Crystal	Space group	System	Theory	Remark	Surface energy [J/m2]
HgCu2SiS4(1 0 0) slab	I-42m	8.1 Å slab	DFT (r2SCAN)	-	0.71
LaY5Sb6	C2/m	(010) surface, 13.1 Å film	DFT-PBEsol	-	1.18
AgYLaMg(1 1 0) slab	P4mm	5.3 Å slab	hybrid DFT (HSE06)	doubtful: it includes the strain energy of another functional's geometry	0.90
CdKSbCl6(11-20) slab	P312	10.3 Å slab	r2SCAN+SOC	doubtful: it includes the strain energy of another functional's geometry	0.16
AlZn2Y3Mg3(10-10) slab	P-62m	19.7 Å slab	PET-OMat-S (machine-learned potential)	-	1.12
TaNbCo2	P21/m	(010) surface, 7.8 Å film	vdW-DF2	doubtful: it includes the strain energy of another functional's geometry	2.28
BaCa	P4/nmm	(100) surface, 7.0 Å film	DFT-PBEsol	-	0.44
Nb2Ta(0 0 1) slab	I4/mmm	14.8 Å slab	MACE-MPA-0 (machine-learned potential)	-	2.16
MgY2CoO6	R-3	(11-20) surface, 8.1 Å film	DFT-PBEsol	-	1.27
Zn8Ag2Ir(0 0 1) slab	Immm	11.3 Å slab	hybrid DFT (HSE06)	doubtful: it includes the strain energy of another functional's geometry	0.92
AuNaI3(0 1 0) slab	C2/m	8.1 Å slab	mBEEF	doubtful: it includes the strain energy of another functional's geometry	0.03
BiZnCu(1 1 0) slab	F-43m	10.9 Å slab	HISS	doubtful: it includes the strain energy of another functional's geometry	0.57
AlCu2Pd(1 1 0) slab	F-43m	8.3 Å slab	DFT (LDA)	doubtful: it includes the strain energy of another functional's geometry	1.72
Ga3PAs2(1 0 0) slab	C2	5.9 Å slab	MS0	doubtful: it includes the strain energy of another functional's geometry	0.82
La7Sr(1 0 0) slab	Immm	5.5 Å slab	DFT-PBEsol	-	0.84
TlAt	Fm-3m	(001) surface, 10.5 Å film	DFT (r2SCAN)	-	0.10
RuCs2O2Cl4(1 0 1) slab	I4/mmm	11.6 Å slab	DFT-PBEsol	-	0.06
Au3Ca2Sr(1 0 1) slab	P4/mmm	3.4 Å slab	MS-B86bl	doubtful: it includes the strain energy of another functional's geometry	0.76
Pd2V(1 0 0) slab	Immm	4.0 Å slab	PBEsol+SOC	-	2.32
ZrS	P4/nmm	(100) surface, 12.5 Å film	hybrid DFT (HSE06)	doubtful: it includes the strain energy of another functional's geometry	1.21
ordered Rb0.5K0.5SbS2(1 0 0) slab	C2	19.0 Å slab	r2SCAN+D3(BJ)	-	0.36
ZnHf2C(0 0 1) slab	Cmcm	4.5 Å slab	hybrid DFT (HSE06)	doubtful: it includes the strain energy of another functional's geometry	1.80
InCo2U2(1 0 0) slab	P4/mbm	7.3 Å slab	MACE-MPA-0 (machine-learned potential)	-	1.61
YAgSe2	P-3m1	(11-20) surface, 12.1 Å film	DFT (r2SCAN)	-	0.66